DFT results

HCO(ads) on (CH3)3CN-precovered Mo(110) with a (CH3)3CN areal density of 1.7 × 10^14 cm⁻², 1.75 nm² cell | optB88-vdW//rev-vdW-DF2 (remark: the same calculation in rev-vdW-DF2 missed its lab check on clean surfaces) | E_form (ref. CH4(g), H2O(g), H2(g)) 0.08 eV
F on O's site in amorphous In-Ga-Zn oxide (In:Ga:Zn = 2:1:3), at an O site originally bonded to Ga at 1.78 Å, Zn at 1.88 Å, Zn at 1.97 Å, Fermi level at the conduction band minimum, against ½F2 and ½O2 | DD-PBE0 (remark: a learned potential made the glass; not checked against measurements; one site in one model) | formation energy in charge state +1 -0.68 eV | formation energy in charge state -1 0.03 eV
HCO adsorbed on Ru(10-15) precovered with 0.6 cymene per nm², 1.69 nm² cell, cymene: p-cymene | r2SCAN+rVV10//rev-vdW-DF2 (remark: the same calculation in rev-vdW-DF2 missed its lab check on clean surfaces; the search may have missed a lower arrangement of the layer) | E_form (ref. CH4(g), H2O(g), H2(g)) 0.65 eV
O vacancy in the vicinity of the a-In3GaZn2O8/a-Al2O3 interface, 0.4 Å into the amorphous Al2O3 from interface 2, at a site bonded to 2 Al + 2 Zn, Fermi level at the VBM of amorphous In3GaZn2O8, against O2 molecules | HISS (remark: one site in one model; not checked against measurements) | defect formation energy in charge state +1 3.00 eV | defect formation energy in charge state 0 5.77 eV
HCO(ads) on CO-precovered Rh(111) with a CO areal density of 6.0 × 10^14 cm⁻², 1.01 nm² cell | rev-vdW-DF2 (remark: this method missed its lab check on clean surfaces) | E_form (ref. CH4(g), H2O(g), H2(g)) 1.19 eV
low-density a-InGaZnO4 (5.24 g/cm³) with interstitial F, at a site where it rests at charge -1 as a fluoride ion, with F bonded to Zn at 2.01 Å, In at 2.16 Å, Fermi level at the conduction band minimum, against ½F2 | DD-PBE0 (remark: a learned potential made the glass; not checked against measurements; one site in one model) | formation energy in charge state -1 -4.28 eV
SiClN(CH3)2 adsorbed on Ni-terminated δ-Ni2Si(100) (axes b < a < c) | optB88-vdW//rev-vdW-DF2 (remark: the same calculation in rev-vdW-DF2 missed its lab check) | formation energy with respect to gaseous CH4, NH3, SiH4, HCl and H2 -1.14 eV
F_O in amorphous In-Zn oxide (In:Zn = 1:5), mean over sites, Fermi level at the conduction band minimum, against ½F2 and ½O2 | DD-PBE0 (remark: a learned potential made the glass; not checked against measurements; some of its traps are shallow in r2SCAN, and may ionise in a larger cell) | formation energy in charge state -1 0.43 eV
Mo(NH2)F6/β-Mo2N(001) (mixed Mo/N termination) | optB88-vdW//rev-vdW-DF2 (remark: the same calculation in rev-vdW-DF2 missed its lab check) | formation energy relative to Mo(s), HF(g), NH3(g) and H2(g) -6.56 eV
interstitial H near the interface of SiO2 on Si(111), 5.3 Å into the amorphous SiO2 from interface 2, bonded to 1 O at charge +1, bonded to 1 Si at charge -1, Fermi level at the VBM of Si, against H2 molecules | HISS (remark: one site in one model; not checked against measurements) | defect formation energy in charge state +1 0.74 eV | defect formation energy in charge state 0 2.38 eV | defect formation energy in charge state -1 3.54 eV
O_i defect in amorphous In-Ga-Zn oxide, cation ratio In:Ga:Zn = 3:1:1, at a site where it rests at charge 0 as a peroxide ion, with O bonded to In at 2.19 Å, In at 2.25 Å, and O bonded to Zn at 2.05 Å, In at 2.23 Å, Fermi level at the conduction band minimum, against ½O2 | r2SCAN (remark: a learned potential made the glass; not checked against measurements, and a related check on crystals missed; a single hole may be bound too weakly; one site in one model) | formation energy in charge state -1 0.45 eV
CHCHCHCHCH adsorbed on Co/Si-terminated CoSi(100) | r2SCAN+rVV10//rev-vdW-DF2 (remark: the same calculation in rev-vdW-DF2 missed its lab check; the slab's lower magnetic state isn't used) | formation energy w.r.t. CH4(g) + H2(g) 5.57 eV
interstitial H near the interface of Si3N4 on the polar faces of Al0.25Ga0.75N, 1.7 Å into the amorphous Si3N4 from interface 1, the metal face, (0001), of Al0.25Ga0.75N against Si3N4, bonded to 1 N at charge +1, bonded to 1 Ga at charge -1, Fermi level at the VBM of Al0.25Ga0.75N, against H2 molecules | r2SCAN (remark: one site in one model; the defect moves or rebonds away from this site; not checked against measurements) | defect formation energy in charge state +1 -2.16 eV
N on O's site in amorphous In-Ga-Zn oxide (In:Ga:Zn = 1:1:4), at an O site originally bonded to Zn at 1.97 Å, Zn at 1.97 Å, In at 2.08 Å, In at 2.48 Å, Fermi level at the conduction band minimum, against ½N2 and ½O2 | r2SCAN (remark: a learned potential made the glass; not checked against measurements, and a related check on crystals missed; a single hole may be bound too weakly; one site in one model) | formation energy in charge state 0 4.68 eV
Al(N(CH3)2)Cp adsorbed on Al-terminated RuAl(100) | r2SCAN+rVV10//rev-vdW-DF2 (remark: the same calculation in rev-vdW-DF2 missed its lab check) | formation energy relative to Al(s), CH4(g), NH3(g) and H2(g) 6.77 eV
Sc(CH3C(O)CHC(CH2)O)/Al3Sc(111) (Al/Sc termination) | rev-vdW-DF2 (remark: this method missed its lab check) | formation energy relative to Sc(s), CH4(g), H2O(g) and H2(g) 2.39 eV
interstitial O atom in the vicinity of the a-HfO2/a-In3GaZn2O8 interface, 0.4 Å into the amorphous In3GaZn2O8 from interface 1, bonded to 1 Hf + 1 O + 2 Zn at charge 0, bonded to 2 In + 2 Zn at charge -2, Fermi level at the VBM of amorphous In3GaZn2O8, against O2 molecules | HSE06 (remark: one site in one model; not converged with the cell's size; not checked against measurements) | defect formation energy in charge state -1 3.01 eV | defect formation energy in charge state -2 4.02 eV
interstitial F in amorphous In-Ga-Zn oxide (In:Ga:Zn = 5:1:6), at a site where it rests at charge -1 as a fluoride ion, with F bonded to In at 2.09 Å, Zn at 2.09 Å, Fermi level at the conduction band minimum, against ½F2 | HSE06 (relaxed in HSE06) (remark: a learned potential made the glass; not checked against measurements; one site in one model) | formation energy in charge state -1 -3.01 eV
CH2C(O)O adsorbed on Ir(111) already carrying 9.7 O adatoms per square nanometre, 1.03 nm² cell | r2SCAN+rVV10//rev-vdW-DF2 (remark: the same calculation in rev-vdW-DF2 missed its lab check on clean surfaces; the layer rearranges into a higher form than its reference, and a lower one may exist; the search may have missed a lower arrangement of the layer) | E_form (ref. CH4(g), H2O(g), H2(g)) 3.42 eV | E_ads − E_ads(clean surface), positive if weaker 1.12 eV
F_O in amorphous In-Ga oxide (In:Ga = 3:1), mean over sites, Fermi level at the conduction band minimum, against ½F2 and ½O2 | DD-PBE0 (remark: a learned potential made the glass; not checked against measurements; some sites trap no further electrons) | formation energy in charge state +1 -0.79 eV
interstitial molecular O2 in amorphous indium zinc oxide (In:Zn = 2:1), at a site beside a void where it rests at charge 0 as a triplet O2 molecule, with O bonded to no metal, and O bonded to In at 2.56 Å, Fermi level at the conduction band minimum, against O2 gas | HSE06 (relaxed in HSE06) (remark: a learned potential made the glass; not checked against measurements, and a related check on crystals missed; without dispersion; one site in one model) | formation energy in charge state 0 1.44 eV | formation energy in charge state -1 1.23 eV | formation energy in charge state -2 0.72 eV
W(CH3C(CH2)(CH3)N)((CH3)3CN)(N(CH3)2)2 adsorbed on W(110) | r2SCAN+rVV10//rev-vdW-DF2 (remark: the same calculation in rev-vdW-DF2 missed its lab check) | formation energy relative to W(s), CH4(g), NH3(g) and H2(g) 6.49 eV
interstitial H near the interface of amorphous HfO2 on monolayer MoS2, 4.3 Å into the amorphous HfO2 from interface 1, bonded to 1 Hf + 1 O at charge +1, bonded to 2 Hf at charge -1, Fermi level at the VBM of monolayer MoS2, against H2 molecules | HISS (remark: one site in one model; not checked against measurements) | defect formation energy in charge state +1 -2.31 eV | defect formation energy in charge state 0 2.77 eV
CHCCCHC adsorbed on Si-terminated C49-TiSi2(021) (axes a < c < b) | rev-vdW-DF2 (remark: this method missed its lab check; the surface itself rearranges) | formation energy w.r.t. CH4(g) + H2(g) 6.28 eV